[HSE12s] AlCo₂Si₂ in P3̄m1: electronic density of states near the Fermi level (within about 0.2 eV) = 0.217 states/eV per atom
[DFT-r2SCAN] Hf2Ge in I4/mcm, +4.5% shear strain between [001] and [110]: min. optical phonon freq. at Γ (imag. as negative) = 91.26 1/cm
[DFT-PBEsol] Ga₄InMgSe₈ in F4̄3m: ΔH_f = -0.54 eV atom⁻¹
[DFT-PBEsol] ordered ScSe₀.₅S₀.₅ in P6₃/mmc: ΔH_f = -1.92 eV atom⁻¹
[DFT-PBEsol] ZnAl4Sb4S in R3m: calculated min. direct gap = 0.307 eV
[LDA (VWN)] AcAs₂KLi₂ in C2/m: calculated band gap = 0.95 eV
[optB88-vdW] CaRuSc₂ in P4/mmm: ΔH_f = -0.31 eV atom⁻¹
[PET-OMat-S (machine-learned potential)] Co₄Ir₅Rh in Amm2: volume per atom = 13.0 Å^3/atom
[PBEsol+U] zircon-type O₄VY, -4.5% biaxial (001) strain at constant perpendicular cell length: elastic strain energy = 59.19 meV per atom, average in-plane stress (tensile positive) = -18.10 GPa
[PET-OMAD-S (machine-learned potential)] AsKNa₂O₄ in I4̄2m: C44 = 19.84 GPa, polycrystalline Poisson's ratio ν (Hill average) = 0.326, longitudinal sound speed in the polycrystalline material = 4.547 km/s, transverse elastic wave velocity in the polycrystal = 2.312 km/s, Debye temperature (elastic) = 311.3 K
[DFT-r2SCAN] ordered Zn₀.₅Cd₀.₅P₂ in Pc: static k value = 10.3
[DFT-r2SCAN] Sc2PtAg in P4/mmm (remark: doubtful): electronic density of states near the Fermi level (within about 0.2 eV) = 0.624 states/eV per atom, ⟨v_F⟩ = 5.720 10⁵ m/s